Computed values

Compound, Symmetry, System, Theory, Result, experiment
Nb4C3N, Fmm2, -, PET-OMat-S (machine-learned potential), cell volume per atom 11.6 Å^3/atom, -
CuFeSe2, #166, initial space group C2/m, GGA-PBEsol, total magnetic moment per atom 0.68 μ_B/atom, -
beta-Ti3Au, #223, (001) plane strained biaxially by -2%, GGA-PBEsol, calculated band gap 0.00 eV, "unstrained Ti3Au (A15, Pm-3n): band gap = 0 eV (a metal, no gap)"
CaZnO2, #156, (11-20) plane strained biaxially by -1.5%, MACE-MPA-0 (machine-learned potential), cell volume per atom 15.0 Å^3/atom, -